Simulation summary

1. Nd2NiSn (Cmcm, No. 63): DFT-PBEsol modulus of elasticity in shear 24 GPa, elastic modulus (E) 64 GPa
2. Hg2Co12Si16O41Cl8 (Cm, No. 8): r2SCAN+U+rVV10 modulus of elasticity in shear 28 GPa, elastic modulus (E) 71 GPa
3. FeAl7Mo8O24 (Pm): r2SCAN+U modulus of elasticity in shear 60 GPa, elastic modulus (E) 154 GPa
4. KBC7 (P6/mmm, No. 191): DFT (r2SCAN) modulus of elasticity in shear 63 GPa, elastic modulus (E) 156 GPa
5. PbTh3O8 (I-43m): DFT (r2SCAN) modulus of elasticity in shear 71 GPa, elastic modulus (E) 187 GPa
6. K5Ba3Bi4Hf4O24 (P-43m): DFT (r2SCAN) modulus of elasticity in shear 93 GPa, elastic modulus (E) 230 GPa
7. Mg2Zn2Te3Se (P-4m2): DFT (r2SCAN) modulus of elasticity in shear 20 GPa, elastic modulus (E) 52 GPa
8. TlScO2 (R-3m, No. 166): DFT (r2SCAN) modulus of elasticity in shear 49 GPa, elastic modulus (E) 128 GPa